With r²SCAN+rVV10, we obtain for the 197Au Mössbauer spectrum of Ca3AuSb (P21/m) an electric quadrupole splitting at the gold nucleus of -1.95 mm/s, a gold electric field gradient (V_zz) of -16.8 ×10²¹ V/m² and an Au quadrupolar asymmetry parameter η_Q of 0.75.
With r²SCAN with HSE06 band edges, we obtain for an interstitial H atom in ordered Mg0.25Zn0.75O (Pmn21) (Δμ at the growth limit of lowest defect ΔH_f) a formation energy (charge +1, Fermi level at VBM) of -1.01 eV.
With r²SCAN+rVV10 and r²SCAN, we obtain for WMo3Se2S6 (P-6m2) a hole Fröhlich parameter α_h of 0.017, a binding energy of the hole polaron of 0.67 meV and a polaron mass for holes of 0.89 m0.
Calculations on Ti3PdAu (I4mm) with r²SCAN yield a gold electric field gradient (V_zz) of -24.1 ×10²¹ V/m² and an Au quadrupolar asymmetry parameter η_Q of 0.00.
Calculations on a Sn vacancy defect in In4Sn3O12 (P1) (on the 1a site, fractional coordinates 0.26, 0.08, 0.54) with HSE yield a (2+/4+) CTL above the VBM of 0.77 eV and a (2+/4+) CTL below the CBM of 1.98 eV.
Calculations on BaF3 (Pmmn) with r²SCAN yield a root mean square displacement (RMSD) of Ba along the crystallographic a axis at 298 K of 0.097 Å, a root mean square displacement (RMSD) of Ba along the crystallographic b axis at 298 K of 0.099 Å, an rms displacement of Ba along c at 298 K of 0.105 Å, a root mean square displacement (RMSD) of F along the crystallographic a axis at 298 K of 0.131 Å, a root mean square displacement (RMSD) of F along the crystallographic b axis at 298 K of 0.195 Å and an rms displacement of F along c at 298 K of 0.166 Å.
With r²SCAN with HSE06 band edges, we obtain for a Si-for-vanadium substitution in dreyerite (BiVO4) (Δμ at the growth limit of lowest defect ΔH_f) (remark: further charges may be stable) a formation energy for E_F in the middle of the band gap of 0.40 eV.
Calculations on MnSn2Br6 (C2/m) with r²SCAN + spin-orbit coupling yield a m_orb(Mn) for M ∥ b of 0.014 μB and an orbital magnetic moment of manganese with spins along [401] of 0.016 μB.
With r²SCAN+rVV10, we obtain for germanium dioxide (10-10) (P3121) with an yttrium disilicide (103) (I41/amd) overlayer (remark: this method failed a lab check: work of separation) a separation work of 1.71 J m⁻².
With r²SCAN + spin-orbit coupling, we obtain for MnFeIrSi (F-43m) an anisotropy constant K of -5.27 MJ/m³ and a magnetic anisotropy energy (MAE) of -0.81 meV per magnetic atom.
Calculations on half-Heusler TiNiSn with MS2 yield a ΔH_f of -0.57 eV per atom.
With r²SCAN+U, we obtain for NiAu2F8 (P21/c) a gold electric field gradient (V_zz) of -25.9 ×10²¹ V/m² and an Au quadrupolar asymmetry parameter η_Q of 0.10.
Calculations on LaIrCuSi2 (I-4m2) with r²SCAN yield an iridium electric field gradient (V_zz) of -17.3 ×10²¹ V/m² and an Ir quadrupolar asymmetry parameter η_Q of 0.00.
Calculations on LaIrIn (Pnma) with r²SCAN yield a modulus of the iridium nuclear quadrupole coupling e²Qq/h of 529 MHz and a max. NQR freq. (Ir) of 278 MHz.
With r²SCAN, we obtain for CaMnIrSi2 (I-4m2) a modulus of the manganese nuclear quadrupole coupling e²Qq/h of 4.54 MHz, a max. NQR freq. (Mn) of 1.36 MHz, an iridium electric field gradient (V_zz) of 4.26 ×10²¹ V/m², an Ir quadrupolar asymmetry parameter η_Q of 0.00, a modulus of the iridium nuclear quadrupole coupling e²Qq/h of 84.1 MHz and a max. NQR freq. (Ir) of 42.0 MHz.
With r²SCAN + spin-orbit coupling, we obtain for NiRh2Pd2 (P-3m1) an orbital moment per Rh atom (M ∥ c) of 0.068 μB, a Rh orbital moment for magnetization along the a axis of 0.070 μB and a Pd orbital moment for magnetization along the a axis of 0.035 μB.
With rVV10, we obtain for CsCl-type TiCo an average volume per atom of 13.4 Å3/atom.
With r²SCAN, we obtain for BaAuSi (P-6m2) a modulus of the gold nuclear quadrupole coupling e²Qq/h of 390 MHz and a max. NQR freq. (Au) of 195 MHz.
With r²SCAN+rVV10, we obtain for recoil-free γ-ray resonance absorption by gold-197 in C17H11AuClN5Pt (Cmc21) an electric quadrupole splitting at the gold nucleus of -6.62 mm/s, a gold electric field gradient (V_zz) of -62.0 ×10²¹ V/m² and an Au quadrupolar asymmetry parameter η_Q of 0.19.
With r²SCAN, we obtain for LiHSeO3 (P212121) (for T = 300 K) a phonon frequency at 50% of cumulative κ_lat (grain size 100 nm) of 54 cm-1 and a phonon frequency at 90% of cumulative κ_lat (grain size 100 nm) of 257 cm-1.
With r²SCAN, we obtain for Mg3Pt2In (Fd-3m) a platinum electric field gradient (V_zz) of -5.68 ×10²¹ V/m² and a Pt quadrupolar asymmetry parameter η_Q of 0.00.
Calculations on Ag9O2F14 (P1) with r²SCAN+rVV10 yield a magnetization of 0.034 T.
With r²SCAN, we obtain for ordered Ga0.25Al0.75N (Pmn21) (remark: signs depend on the cell's orientation) a linear electrooptic coefficient r33 (electronic only) of 0.30 pm/V, a linear electrooptic coefficient r13 (electronic only) of 0.12 pm/V, a linear electrooptic coefficient r23 (electronic only) of 0.12 pm/V, a linear electrooptic coefficient r42 (electronic only) of 0.11 pm/V and a linear electrooptic coefficient r51 (electronic only) of 0.12 pm/V.
With r²SCAN+U, we obtain for CuCoIrO6 (P-1) a modulus of the iridium nuclear quadrupole coupling e²Qq/h of 245 MHz and a max. NQR freq. (Ir) of 125 MHz.
With r²SCAN+rVV10, we obtain for a copper(100) contact to 1L platinum disulfide a vacuum level change (sheet-covered minus bare surface) of 0.579 eV.
Calculations on LaAs2P3 (P21/m) with r²SCAN + spin-orbit coupling (remark: The undoped crystal's own electrons and holes change the coefficient by 10 μV/K or more up to 10²⁰ per cm³ at 300 K, up to 10²⁰ at 600 K and up to 10²⁰ at 900 K, and the second set's often at heavier doping and lower temperature too. Those values, of which some even have their sign reversed, hang on the overlap, and on giving electrons and holes the same relaxation time. r2SCAN can close a real gap. HSE06 gives these bands a gap of 0.09 eV) yield an intrinsic Seebeck coefficient at 900 K of -7 μV/K.
With r²SCAN + spin-orbit coupling, we obtain for positive charge carriers (holes) in ZrP2 (Pnma) (remark: The undoped crystal's own electrons and holes change the coefficient by 10 μV/K or more up to 10²¹ per cm³ at 300 K, up to 10²¹ at 600 K and up to 10²¹ at 900 K, and the second set's often at heavier doping and lower temperature too. Those values, of which some even have their sign reversed, hang on the overlap, and on giving electrons and holes the same relaxation time. r2SCAN can close a real gap. HSE06 gives these bands no gap) a Seebeck coefficient S at T = 600 K and doping concentration 1e+18 cm⁻³ of -8 μV/K and a Seebeck coefficient S at T = 600 K and doping concentration 1e+19 cm⁻³ of -8 μV/K.
Calculations on Ag2BaGeS4(001) (I-42m) on a cesium lead fluoride (100) (Pm-3m) substrate with r²SCAN+rVV10 with HSE06 band edges (remark: this method missed its lab check) yield a CBM of Ag2BaGeS4 relative to CsPbF3 of -0.12 eV.
With r²SCAN, we obtain for Ag2Sc2SnS6 (C2/m) a band gap pressure coefficient of -343 meV/GPa, a calculated band gap volume deformation potential of 5.42 eV and a modulus of hydrostatic compression of 15.8 GPa.
With r²SCAN+rVV10 with HSE06 band edges, we obtain for a native Ba interstitial in BaAgAs (P63/mmc) (Δμ at the growth limit of lowest defect ΔH_f) a formation energy (charge -2, Fermi level at VBM) of 6.86 eV.
With r²SCAN, we obtain for Ca4PtAu2 (R-3m) a platinum electric field gradient (V_zz) of -3.47 ×10²¹ V/m², a Pt quadrupolar asymmetry parameter η_Q of 0.00, a gold electric field gradient (V_zz) of -8.48 ×10²¹ V/m², an Au quadrupolar asymmetry parameter η_Q of 0.00, a modulus of the gold nuclear quadrupole coupling e²Qq/h of 112 MHz and a max. NQR freq. (Au) of 56.1 MHz.
With r²SCAN + spin-orbit coupling, we obtain for Y3Co7Si2 (R-3m) an anisotropy constant K of -0.50 MJ/m³ and a magnetic anisotropy energy (MAE) of -0.078 meV per magnetic atom.